Computed values

r2SCAN+rVV10 on rev-vdW-DF2 geometries predicts that an ordered monolayer of the phosphonic acid C18H39O3P (R-PO(OH)2 → RPO3H* + H*, R = octadecyl, H* on a surface anion) on bare AlN(10-10) surface (areal density 4.32 nm⁻², 2-molecule supercell) (remark: this kind of calculation missed its lab check; such changes were mostly too negative; protons moved, so the layer isn't quite the equation's product; the molecules pull a cation off the surface, and may etch it) has a work function shift relative to the uncoated surface, from the vacuum potential step in the absence of band bending of -1.14 eV.